| Formula | Case | Method | Narrowest Cl–Mo–F angle [deg] | Largest angle subtended at Mo by Cl and F [deg] | θ$_{min}$(F–Mo–F) [deg] | Maximum F–Mo–F valence angle [deg] |
|---|---|---|---|---|---|---|
| gaseous MoF3Cl3 | name: trichlorotrifluoromolybdenum | ωB97X-D3(BJ) | 88 | 180 | 89 | 178 |